Crystal & Case & Functional & Remark & Closest nonbonded contact between adsorbate O and surface Ge [Å] \\
\hline
acetone adsorbed on Si0.5Ge0.5(100)-(2×1), with one H on each dimer atom & adsorbed as the whole molecule, 0.82 per square nanometre & r²SCAN+rVV10 & one random arrangement of the alloy; at best metastable, as a reacted form is lower in r2SCAN+rVV10 & 3.20 \\
EtOH adsorbed on Ge(100)-(2×1), with one H on each dimer atom & adsorbed as the whole molecule, 0.78 per square nanometre & r²SCAN+rVV10 & - & 3.27 \\